First-principles data

SOGGA11-X gives C10H5F5Fe (space group P2_1/m, monoclinic) (at p = 3 GPa) a theoretical energy gap of 7.10 eV. hybrid DFT (HSE06) gives intermetallic Ta2MnPd9 (space group I4/mmm, tetragonal) (+2.4% axial strain in the [100] direction) (remark: not the ground state) a theoretical energy gap of 0.00 eV.